{"compound": "triclinic intermetallic Pd2Au3Bi2", "space_group": "#2", "method": "r2SCAN", "distance between nearest gold atoms [angstrom]": 2.75, "distance between the nearest palladium and bismuth atoms [angstrom]": 2.83}
{"compound": "tetragonal intermetallic La2Rh4PtSn3", "space_group": "#115", "method": "r2SCAN", "distance between the nearest rhodium and tin atoms [angstrom]": 2.59, "distance between the nearest rhodium and platinum atoms [angstrom]": 2.70, "distance between the nearest lanthanum and rhodium atoms [angstrom]": 3.24}
{"compound": "monoclinic ZrCaSiO5", "space_group": "#15", "method": "r2SCAN", "distance between the nearest silicon and oxygen atoms [angstrom]": 1.64, "distance between the nearest zirconium and oxygen atoms [angstrom]": 2.01, "distance between the nearest calcium and oxygen atoms [angstrom]": 2.21}
{"compound": "hexagonal intermetallic YMgZn4", "space_group": "#191", "method": "r2SCAN", "distance between nearest zinc atoms [angstrom]": 2.48, "distance between the nearest magnesium and zinc atoms [angstrom]": 2.89, "distance between the nearest yttrium and zinc atoms [angstrom]": 3.14}